{"compound": "indium and tantalum co-doped HfO2, antipolar orthorhombic phase (Pbca), at 12.5% and 12.5% of cation sites, respectively", "system": "stress-free, Hf24In4Ta4O64 SQS supercell, one configuration", "method": "LDA", "remark": "not checked against measurements", "shortest pseudocubic lattice parameter [Å]": 4.945, "second-longest pseudocubic lattice parameter [Å]": 5.003, "longest edge of the pseudocubic cell [Å]": 5.171}
{"compound": "Ta", "space_group": "Im-3m", "system": "jump of one solute In atom into a neighboring Ta vacancy, 2.86 Å jump with fractional vector 0.5, 0.5, 0.5", "method": "r²SCAN", "remark": "not checked against measurements", "saddle-point energy relative to the initial state [eV]": 0.82}
{"compound": "gas-phase reaction Ge(NMe2)2(OH)2 → Ge(NMe2)(OH)2 + NMe2", "method": "ωB97M(2)//PBE0-D3(BJ)", "remark": "not checked against measurements", "bond-breaking enthalpy at 298 K [kJ/mol]": 316.0}
{"compound": "SiHF2(a) → SiHF(a) + F(a) on the Si-terminated (10-12) face of NbSi2", "method": "harmonic transition-state theory on rev-vdW-DF2", "remark": "this method missed its lab check on barriers", "log10 of the rate constant of the forward reaction in s⁻¹ at 200 °C": 8.8, "log10 of the rate constant of the forward reaction in s⁻¹ at 300 °C": 9.5, "log10 of the rate constant of the forward reaction in s⁻¹ at 400 °C": 9.9}
{"compound": "F at a subsurface interstitial site of Cu(111)", "system": "2.0 F atoms/nm², lowest-energy site within 2.15 Å below the surface", "method": "RPBE on rescaled rev-vdW-DF2 geometries", "remark": "the same calculation in rev-vdW-DF2 missed its lab check on pure metals", "absorption energy of fluorine with respect to gaseous HF minus half a molecule of H2 (negative values are exothermic) [eV]": 2.61, "energy relative to the F adatom [eV]": 2.67}
{"compound": "non-crystalline Ta2O5 with 4.7 surface OH groups per square nanometer", "system": "reaction [C4H9O3P]H* + Ru(EtCp)2 → [C4H9O3P]Ru(EtCp)* + EtCpH (Ru(EtCp)2 = bis(ethylcyclopentadienyl)ruthenium) at a full inhibitor layer of butylphosphonic acid (bound by BuPO3H2 + OH* → PC4H10O3* + H2O; 4.7 per nm²), less one molecule per cell,, slab cell with a surface area of 1.27 nm²", "method": "r2SCAN+rVV10", "remark": "not checked against measurements; one patch of a glass that a learned potential made; the reference layer relaxed to a lower form; the separated products may be too high; the slab has a lower form", "E(separated products) − E(separated reactants) [eV]": 1.85}
{"compound": "bare Si(100), with buckled dimers (p(2×2))", "system": "S atom (bonded to O and 2 Cl) of intact adsorbed SOCl2, coverage 0.85 per nm²", "method": "PBEsol ΔSCF on r2SCAN+rVV10 geometries", "remark": "its lab check passed, but had no case like this; at best metastable, as a reacted form is lower; a bond of the surface opens; less sure, as electrons probably drifted into a level that the hole pulls down", "S 2p3/2 BE (vs. E_vac of the adsorbate-free surface, one-point calibration to experiment) [eV]": 168.32}
{"compound": "Nb-doped 180° (010) domain wall (Nb on the Hf site) in the polar orthorhombic Pca2_1 phase of HfO2", "system": "Pbca-like wall, tetragonal mode reversed, polar layers in registry, charge state +1, defect at (0, 0, 0) in the nonpolar parent cell, one defect per 53 Å² of wall", "method": "r2SCAN+rVV10", "remark": "not checked against measurements; uncorrected for its images' field, which can attract the wall", "trapping energy of the defect at the domain wall, positive if attractive [eV]": -0.004, "absolute difference in defect energy between the two domains [eV]": 0.000}